{"formula": "amorphous 51.5La₂O₃·36.4HfO₂·12.1SiO₂", "xc": "r²SCAN with HSE06's shift", "remark": "a learned potential made the glass", "theoretical Tauc gap [eV]": 5.276, "refractive index at 633 nm": 2.017}
{"formula": "amorphous 63.4HfO₂·7.5Bi₂O₃·6.5BaO·22.6TeO₂", "xc": "r²SCAN with HSE06's shift", "remark": "a learned potential made the glass", "theoretical Tauc gap [eV]": 3.925, "refractive index at 633 nm": 2.076}
{"formula": "amorphous Al57La34Lu9 oxynitride with 17% N", "xc": "r²SCAN with HSE06's shift", "remark": "a learned potential made the glass", "theoretical Tauc gap [eV]": 4.246, "refractive index at 633 nm": 1.953}
{"formula": "amorphous 94Al₂O₃·6Y₂O₃", "xc": "r²SCAN with HSE06's shift", "remark": "a learned potential made the glass", "theoretical Tauc gap [eV]": 5.724, "refractive index at 633 nm": 1.697}
{"formula": "amorphous 74.2SiO₂·25.8Al₂O₃", "xc": "r²SCAN with HSE06's shift", "remark": "a learned potential made the glass", "theoretical Tauc gap [eV]": 6.467, "refractive index at 633 nm": 1.504}
{"formula": "amorphous 61.3Ta₂O₅·21ZrO₂·17.7HfO₂", "xc": "r²SCAN with HSE06's shift", "remark": "a learned potential made the glass", "theoretical Tauc gap [eV]": 4.781, "refractive index at 633 nm": 2.108}
{"formula": "amorphous Si₀.₈₃Zr₀.₁₇O₁.₅₅₆N₀.₂₉₆", "xc": "r²SCAN with HSE06's shift", "remark": "a learned potential made the glass", "theoretical Tauc gap [eV]": 4.491, "refractive index at 633 nm": 1.676}
{"formula": "amorphous Si60Y40 oxide", "xc": "r²SCAN with HSE06's shift", "remark": "a learned potential made the glass", "theoretical Tauc gap [eV]": 6.388, "refractive index at 633 nm": 1.704}
{"formula": "amorphous Ti54Nb26W20 oxide", "xc": "r²SCAN with HSE06's shift", "remark": "a learned potential made the glass", "theoretical Tauc gap [eV]": 4.062, "refractive index at 633 nm": 2.212}
{"formula": "amorphous Si₀.₈₇B₀.₁₃O₀.₂₉₁N₁.₀₉₆", "xc": "r²SCAN with HSE06's shift", "remark": "a learned potential made the glass", "theoretical Tauc gap [eV]": 4.627, "refractive index at 633 nm": 1.943}
{"formula": "amorphous 51ZrO₂·35HfO₂·14ZnO", "xc": "r²SCAN with HSE06's shift", "remark": "a learned potential made the glass", "theoretical Tauc gap [eV]": 5.274, "refractive index at 633 nm": 2.114}
{"formula": "amorphous aluminum boron oxynitride (B/(Al+B) = 0.31, N/(N+O) = 0.28)", "xc": "r²SCAN with HSE06's shift", "remark": "a learned potential made the glass", "theoretical Tauc gap [eV]": 5.289, "refractive index at 633 nm": 1.754}